Q: What does GGA-PBE give for a two-dimensional structure of ZrSnS₄?
A: The lattice parameter a is 3.682 Å, the lattice parameter b is 6.488 Å, the mean NN distance is 2.574 Å, the thickness t measured between outermost atomic centres is 2.932 Å and the average distance between Zr and its 6 nearest neighbours is 2.593 Å.